Within SevenNet-l3i5 (machine-learned potential), the neutral indium vacancy in monoclinic YSc2InN4 [No. 12] (32-atom cell, from the pure elements) is found to have an E_form of 2.50 eV.
A neutral gallium-on-yttrium antisite defect in cubic ordered Y3Al0.5Ga0.5C [No. 225] (30-atom cell, from the pure elements) was studied in PBEsol, where its E_form equals 1.65 eV.